{"compound": "8H-zinc monosulfide", "experiment": "a = 3.82, c = 24.96 Å (8H); ZnS (phase not stated): density 4.09 g/cm³ (298 K, CVD)", "method": "GGA-PBE", "unit cell dimension a [angstrom]": 3.851, "c-axis length [angstrom]": 25.18, "density [g/cm3]": 4.002, "average distance from each atom to its closest neighbor [angstrom]": 2.359}
{"compound": "triclinic Na6AsPS4Se4", "space_group": "No. 1", "system": "biaxial ε_∥ = +1%, (001) plane", "method": "GGA-PBEsol", "hole effective mass (harmonic mean over directions) [mₑ]": 0.886, "strain energy per atom [meV atom⁻¹]": 0.291, "avg. in-plane stress (+ = tension) [GPa]": 0.411}
{"compound": "monoclinic Na2H2OSe", "space_group": "No. 6", "method": "vdW-DF-C09", "average volume per atom [Å³/atom]": 15.6}
{"compound": "CaF2-type cobalt disilicide", "method": "optB88-vdW", "N(E_F) [states/eV per atom]": 0.337, "average band velocity magnitude at E_F [10⁵ m/s]": 7.643}
{"compound": "hexagonal BaAlGaO3F2", "space_group": "No. 190", "method": "SevenNet-l3i5 (machine-learned potential)", "average volume per atom [Å³/atom]": 13.6}
{"compound": "trigonal InGa3Se2S2", "space_group": "No. 156", "method": "PBE+D3(BJ)", "unit cell dimension a [angstrom]": 3.755, "c-axis length [angstrom]": 15.90, "density [g/cm3]": 4.669, "average distance from each atom to its closest neighbor [angstrom]": 2.461, "shortest bond length from Ga to its first coordination sphere [angstrom]": 2.396, "largest Ga–ligand distance in the first coordination shell [angstrom]": 2.616}
{"compound": "ilmenite-type zinc tin trioxide", "system": "(0001) biaxial strain, ε_∥ = +1.5%, ε_⊥ = 0", "method": "GGA-PBE", "strain energy per atom [meV atom⁻¹]": 6.179, "avg. in-plane stress (+ = tension) [GPa]": 5.283}
{"compound": "WSiC2", "space_group": "P3m1", "system": "+1% uniaxial strain along [11-20], other dimensions held", "method": "DFT-LDA", "D(E) averaged from about 0.2 eV below to about 0.2 eV above E_F [states/eV per atom]": 0.344}
{"compound": "orthorhombic HfZrO4 (hafnium zirconate)", "space_group": "No. 65", "method": "r2SCAN meta-GGA", "formation enthalpy [eV per atom]": -3.72}
{"compound": "LaLuAl2O6", "space_group": "R32", "system": "+1.2% biaxial strain in the (0001) plane", "method": "PET-MAD-S 1.6 (machine-learned potential)", "strain energy per atom [meV atom⁻¹]": 4.321, "avg. in-plane stress (+ = tension) [GPa]": 5.441}
{"compound": "hexagonal TaNbN2", "space_group": "No. 187", "method": "PET-OMat-S (machine-learned potential)", "formation enthalpy [eV per atom]": -1.17}
{"compound": "monoclinic B2NP", "space_group": "No. 12", "method": "PBE+D3(BJ)", "unit cell dimension a [angstrom]": 14.28, "b-axis lattice constant [angstrom]": 2.821, "c-axis length [angstrom]": 5.035, "density [g/cm3]": 2.305, "average distance from each atom to its closest neighbor [angstrom]": 1.558, "conventional-cell β [deg]": 108.9}
{"compound": "monoclinic ScInSi2O7", "space_group": "No. 12", "method": "MACE-MPA-0 (machine-learned potential)", "formation enthalpy [eV per atom]": -2.87}
{"compound": "orthorhombic MnFeNi2P2", "space_group": "No. 31", "system": "-1% [100] uniaxial strain", "method": "GGA-PBE", "total magnetic moment per atom [Bohr magnetons per atom]": 0.53}
{"compound": "orthorhombic SiC3", "space_group": "No. 44", "system": "+3% [100] uniaxial strain", "method": "GGA-PBEsol", "remark": "doubtful", "m_e* [mₑ]": 0.46}
{"compound": "monoclinic Hf7NbN8", "space_group": "No. 12", "method": "SevenNet-l3i5 (machine-learned potential)", "average volume per atom [Å³/atom]": 11.6}
{"compound": "trigonal HfZr2S6", "space_group": "No. 164", "method": "r2SCAN+D3(BJ)", "calculated energy band gap [eV]": 1.18}
{"compound": "tetragonal KLaTi2O6", "space_group": "No. 123", "system": "biaxial ε_∥ = +2.4%, (001) plane", "method": "GGA-PBEsol", "calculated energy band gap [eV]": 1.69}
{"compound": "trigonal Ta2CoCuSn2", "space_group": "No. 156", "method": "WC", "D(E) averaged from about 0.2 eV below to about 0.2 eV above E_F [states/eV per atom]": 0.732}
{"compound": "Cd5S4Se", "space_group": "Cm", "system": "+1% biaxial strain in the (010) plane", "method": "r2SCAN meta-GGA", "average volume per atom [Å³/atom]": 26.4}
{"compound": "rhombohedral Au2In3Sn", "space_group": "No. 166", "system": "R-3m chemical order, 50% hetero-pairs", "method": "PET-OMAD-S (machine-learned potential)", "average volume per atom [Å³/atom]": 23.6}
{"compound": "tetragonal KLaSn2O6", "space_group": "No. 123", "system": "(001) biaxial strain, ε_∥ = +2.4%, ε_⊥ = 0", "method": "vdW-DF-cx", "calculated energy band gap [eV]": 0.96}
{"compound": "GeHf5N8", "space_group": "Pm", "method": "SevenNet-0 (machine-learned potential)", "remark": "without LO-TO splitting", "highest Γ-point phonon frequency [cm⁻¹]": 769}
{"compound": "LaIr2Si2", "space_group": "P4/nmm", "system": "+2% uniaxial strain along [001]", "method": "GGA-PBEsol", "strain energy per atom [meV atom⁻¹]": 3.602, "σ_uniaxial (tensile > 0) [GPa]": 3.508}